crystal	symmetry	system	method	remark	result
LaTa₂N₄	Cmcm	neutral missing Ta atom (VTa), 42-atom cell, from the pure elements	MACE-MPA-0 (machine-learned potential)	-	defect formation energy 4.21 eV
roquesite (CuInS₂)	-	Se substitutional on Cu (SeCu), 1 in 8	HSE06	doubtful: it includes the strain energy of another functional's geometry	substitution energy 3.23 eV
Fe₂CoPtNi₂ (110)	P4mm	5.5 Å film	HSE06	-	work function 4.48 eV
SrMg₂Au	Cmcm	-	MACE-MPA-0 (machine-learned potential)	-	energy of formation -0.48 eV per atom
La₂HfZrO₇	Imma	neutral missing Hf atom (VHf), 44-atom cell	HSE06	-	computed widest gap near the Fermi level 3.190 eV; computed gap between filled and empty levels 0.849 eV; net spin moment of the cell 4 μB; largest spin moment on one atom 0.779 μB
Ga4TeS3	Cm	sheet, 2 layers	HSE06+D3	-	mean distance to the nearest neighbour 2.377 Å; height between the outermost atoms 13.17 Å; mean spacing of the layers 8.254 Å
Zr₅C₄N	C2/m	-	HSE06	-	density of states within about 0.4 eV of the Fermi level 0.132 states/eV per atom
Cs₅AuAs₂	R3̄m	-	PET-OMat-S (machine-learned potential)	-	shear modulus (Hill average) 5.31 GPa; Young's modulus (Hill average) 14.14 GPa; elastic constant C11 23.11 GPa; elastic constant C12 14.18 GPa; elastic constant C13 4.85 GPa; elastic constant C33 32.16 GPa
CsSr₂BiO₅	Immm	-	WC	-	volume 17.7 Å³ per atom
Ag₄In₂SbAsSe₈	Cm	-	r2SCANh	-	computed band gap 1.80 eV
NbGe2	P3212	Zr substituting for Nb, 1 in 9	HSE06	-	density of states within about 0.4 eV of the Fermi level 0.277 states/eV per atom
Al₅As₂Sb₃ (010)	Cm	4.2 Å film	HSE12s	-	ionization potential 5.77 eV
PbVO3	P4mm	N substituting for O (1-fold site), 16.7% N	PBEsol	-	density of states within about 0.4 eV of the Fermi level 0.414 states/eV per atom; spin polarisation near the Fermi level 35.46 %; net spin moment of the cell 0.512 μB; largest spin moment on one atom 0.480 μB
TaMo₂CN₂ (112̄0)	P6̄m2	7.2 Å film	optB88-vdW	doubtful: it includes the strain energy of another functional's geometry	surface energy 3.10 J/m²
Sn₃Ge₅C₂	Imm2	-	PET-OMAD-S (machine-learned potential)	-	volume 20.9 Å³ per atom
Hf₅TiPdSb	Pmm2	-	PET-OMat-S (machine-learned potential)	-	transverse speed of sound in a polycrystal 2.097 km/s; elastic Debye temperature 256.0 K
Sc3CoCu2	Cmmm	neutral Sc vacancy (8-fold site), 24-atom cell, from the pure elements	HSE06	doubtful: it includes the strain energy of another functional's geometry	defect formation energy 2.88 eV
MgLa₂Rh₄Si₃	P4̄m2	neutral missing Si atom (VSi) (5-fold site), 30-atom cell, from the pure elements	r²SCAN	-	defect formation energy 3.26 eV
wurtzite-stannite Ag₂ZnGeS₄	-	-	PBEsol	-	lowest optical phonon at the zone centre (negative if imaginary) 33.67 cm⁻¹
Pb5S2Se2Te	Cm	In substituting for Pb (next to 3 S and 3 Se), 1 in 15	HSE06	-	computed widest gap near the Fermi level 0.766 eV; computed gap between filled and empty levels 0.000 eV
MgSc₂In	Pmmm	-	vdW-DF-cx	doubtful: it includes the strain energy of another functional's geometry	energy of formation -0.28 eV per atom
Ta₃Nb₈	C2/m	neutral missing Nb atom (VNb) (next to 4 Nb and 4 Ta), 33-atom cell, Ta-rich	PBEsol	-	defect formation energy 3.01 eV
Ba₂SrGe₆	Immm	-	r²SCAN	-	volume 30.6 Å³ per atom
CuSnSb (110)	F4̄3m	4.6 Å film	HSE06	-	computed band gap 0.00 eV
L12 VCo₃ (311)	-	6.3 Å film	PBEsol	doubtful	surface energy 3.51 J/m²
ReB2-type WB₂ (101̄0)	-	10.1 Å film	PBEsol	-	work function 4.49 eV
CaLa₂As₂	P4/mbm	-	r2SCAN+D3(BJ)	-	energy of formation -1.47 eV per atom
InPS2Se2	C2	-	PET-MAD-S 1.6 (machine-learned potential)	-	energy of formation -0.44 eV per atom
Mg₂GeSiO₆ (010)	P2₁/c	7.6 Å film	PBEsol	-	ionization potential 6.45 eV
InVO4	Pnc2	neutral In-on-V antisite, 24-atom cell, from the pure elements	PBEsol	-	defect formation energy 6.95 eV
TaW₆	R3̄	-	PBEsol	-	energy of formation -0.05 eV per atom
Ba₂AlTaO₆	Fm3̄m	neutral missing O atom (VO), 40-atom cell, from the pure elements	r2SCAN+D3(BJ)	-	defect formation energy 7.13 eV